Calculated properties

HSE06 on r2SCAN+rVV10 geometries gives NaCl-type Al0.67Sc0.33N with silicon substituting for 4.17% of the cations and carbon for 4.17% of the anions (zero stress, one Al30Sc16Si2C2N46 special quasirandom structure (SQS)) (remark: this method missed its lab check) a calculated band gap (counting any defect levels) of 2.35 eV.
HSE06 on r2SCAN+rVV10 geometries gives non-polar orthorhombic (Pbcn) Hf0.5Zr0.5O2 with C on 3.12% of the anion sites and compensating vacancies on 3.12% of the O sites (zero stress, one Hf16Zr16C2O60 special quasirandom structure (SQS)) (remark: not checked against measurements) a calculated band gap (counting any defect levels) of 3.00 eV.
HSE06 on r2SCAN+rVV10 geometries predicts that a bilayer of α-In2Se3-type In2Te3 (fourfold side down) on α-In2Se3-type In2Te3 (fourfold side up) in AcBbA CbBaC stacking (sites lettered from the bottom, anions in capitals) (remark: not checked against measurements) has a calculated band gap of 1.05 eV.
HSE06 on r2SCAN+rVV10 geometries predicts that B/La co-substituted wurtzite AlN with cation-site fractions of 12.5% B and 12.5% La (stress-free, one Al36B6La6N48 SQS, most favourable unconstrained ferroelectric reversal path identified in a cell of 48 f.u.) has a calculated band gap (at the transition state) of 3.44 eV.
HSE06 on r2SCAN+rVV10 geometries gives the polar Pca2₁ phase of HfO2 with 6.25 cat.% La and compensating vacancies on 1.56% of O sites ((001) film, in-plane biaxial strain 0%, a single quasi-random Hf30La2O63 configuration) (remark: not checked against measurements) a calculated band gap (counting any defect levels) of 5.05 eV.
LDA gives anatase TiO2:Sb,Li (3 Sb and 1 Li at Ti sites, 16-formula-unit cell) (most stable of the configurations tested, unstressed, C2 space group) (remark: not checked against measurements) a calculated band gap of 2.67 eV.
r2SCAN gives antipolar orthorhombic (Pbca) Hf0.5Zr0.5O2 with Ba on 3.12% of the cation sites and compensating vacancies on 1.56% of the O sites (clamped to the polar phase's (001) plane at -3% biaxial strain, in its own lowest orientation, one quasi-random Zr16Hf15BaO63 cell) (remark: not checked against measurements) a calculated band gap (counting any defect levels) of 4.44 eV.
PBEsol gives perovskite BaTiO3 with 1 La for Ba and 1 Ga for Ti in 8 formula units (one quasi-random cell, stress-free, space group R3m) (remark: not checked against measurements) a calculated band gap of 2.24 eV.
r2SCAN gives wz-GaN alloyed with P at an anion fraction of 2.08% (unstrained Ga48PN47 supercell) (remark: the same calculation in HSE06 missed its lab check) a calculated band gap (counting any defect levels) of 2.08 eV.
r2SCAN+rVV10 predicts that polar orthorhombic (Pca21) ZrO2 with Ca on 6.25% of the cation sites and Nb on 12.5% of the cation sites (stress-free, one quasi-random Zr26Nb4Ca2O64 cell) (remark: not checked against measurements) has a calculated band gap (counting any defect levels) of 3.52 eV.
r2SCAN+rVV10 gives P42/nmc tetragonal Hf0.75Zr0.25O2, Ba on 6.25% of cation sites, compensating O vacancies on 3.12% of O sites (zero stress, one Hf23Zr7Ba2O62 special quasirandom structure (SQS)) (remark: not checked against measurements; the tetragonal cell is distorted, and is tetragonal only on average) a calculated band gap (counting any defect levels) of 4.46 eV.
LDA predicts that Hf0.25Zr0.75O2 + 6.25 at.% Y (cation basis), orthorhombic Pbca, antipolar, with 1.56% of O sites empty to balance the dopant charge (zero stress, one Zr23Hf7Y2O63 special quasirandom structure (SQS)) (remark: not checked against measurements) has a calculated band gap (counting any defect levels) of 3.48 eV.
HSE06 predicts that polar o-HfO2 co-doped on the cation sublattice with Mg (3.12%) and Mo (3.12%) (zero stress, one Hf30MgMoO64 special quasirandom structure (SQS)) (remark: not checked against measurements) has a calculated band gap (counting any defect levels) of 3.22 eV.
PBEsol gives non-polar orthorhombic (Pbcn) HfO2 with Al on 3.12% of the cation sites and P on 3.12% of the cation sites (stress-free, one quasi-random Hf30AlPO64 cell) (remark: not checked against measurements) a calculated band gap (counting any defect levels) of 4.17 eV.
PBEsol predicts that an α-In2Se3-type monolayer of AlInSe3 (Se-Al-Se-In-Se from the bottom) (relaxed starting from the polar arrangement, bottom metal 4-fold, top metal 6-fold coordinated) (remark: not checked against measurements; another form is lower than the polar one) has a calculated band gap of 1.00 eV.
HSE06 on r2SCAN+rVV10 geometries predicts that wurtzite AlN with Mg on 12.5% of the cation sites and Hf on 12.5% of the cation sites, with the dopants confined to every second basal plane (stress-free, Al36Mg6Hf6N48 cell, lowest unconstrained path found for polarization reversal in 48 formula units) has a calculated band gap (at the transition state) of 3.70 eV.